HSE06 on r²SCAN geometries gives an added Ni atom in a-Al2O3 (charge state +3, E_F at midgap, averaged over the lowest-energy site of each cell) (remark: not checked against measurements; a learned potential made the glass; charge or spin leaves the guest in some cells; the glass settled further in some cells) a solution energy (against a free Ni atom) of -0.29 eV.
PBEsol on r²SCAN geometries predicts that Mo_Ti in cubic TiN [Fm-3m] (Δμ_i ≤ 0 and vacancy E_f ≥ 0 as the only bounds on the rich limits, no limits from other compounds) (remark: not checked against measurements) has a solution energy (Ti-rich, Mo from bulk Mo) of 1.92 eV and a solution energy (N-rich, Mo from bulk Mo) of -0.62 eV.
r2SCAN gives an added Si atom in a-Ti37Al27C36 (geometry-optimized from the largest cavities, site average) (remark: not checked against measurements; a learned potential made the glass) a solution energy (against bulk Si) of 0.20 eV.
PBEsol on r²SCAN geometries predicts that an added Ru atom in a-Ti37Al27C36 (geometry-optimized from the largest cavities, site average) (remark: not checked against measurements; a learned potential made the glass; the glass settled further at some sites) has a solution energy (against bulk Ru) of -0.90 eV.
PBEsol on r²SCAN geometries gives Ag_Ta in trigonal Ta2N [P-31m] (Δμ_i ≤ 0 and vacancy E_f ≥ 0 as the only bounds on the rich limits, no limits from other compounds) (remark: not checked against measurements) a solution energy (Ta-rich, Ag from bulk Ag) of 3.35 eV and a solution energy (N-rich, Ag from bulk Ag) of 1.76 eV.
optB86b-vdW on r²SCAN geometries gives Cu_Ti in hexagonal Ti5Si3 [P63/mcm] (lowest-energy inequivalent site, rich limits bounded by the elemental phases or spontaneous vacancy formation, competing compounds not considered) (remark: not checked against measurements) a solution energy (Ti-rich, Cu from bulk Cu) of 1.68 eV and a solution energy (Si-rich, Cu from bulk Cu) of 0.44 eV.
PBE0-D3(BJ) on r²SCAN+rVV10 geometries gives one HCl molecule in hydrogenated amorphous carbon (a-C:H) with 36% H (modelled as C96H54) (at one cell's lowest site, centred 2.35 Å from the nearest atom of the undisturbed glass, closest contact H to H 2.25 Å) (remark: not checked against measurements; the glass is a bond-switching model; for the intact gas, which may also react with the glass) a solution energy (from the free gas, negative if bound) of -0.29 eV.
PBEsol on rescaled r²SCAN geometries predicts that the bound N–vacancy pair, with the vacancy on the Ti site, in tetragonal TiAl3 [I4/mmm] (N coordinated by 4 Al and 1 Ti, vacancy formation energy included, N referenced to N2 gas and removed Ti to elemental Ti) (remark: not checked against measurements) has a solution energy (without zero-point energy) of 1.50 eV and a solution energy (with zero-point energy from r2SCAN) of 1.51 eV.
r²SCAN+rVV10 on r²SCAN geometries predicts that an extra Tl atom in hydrogenated amorphous silicon carbonitride (SiCN:H) with 39% H (charge 0, mean over cells' lowest sites) (remark: not checked against measurements; the glass is a bond-switching model) has a solution energy (against bulk Tl) of 1.33 eV and a solution energy (against a free Tl atom) of -1.02 eV.
r2SCAN predicts that Ti on Ta's site in Ta [Im-3m] (remark: not checked against measurements) has a solution energy (against bulk Ti) of 0.22 eV.
r2SCAN gives C trapped at a vacancy of Si in TiSi2 [Fddd] (C next to 3 Si and 1 Ti, including the vacancy's formation, C taken from diamond, removed Si referred to the pure element) (remark: not checked against measurements) a solution energy (without zero-point energy) of 2.94 eV.
r2SCAN gives Ti_i in cubic ZrN [Fm-3m] (remark: not checked against measurements) a solution energy (against bulk Ti) of 8.25 eV.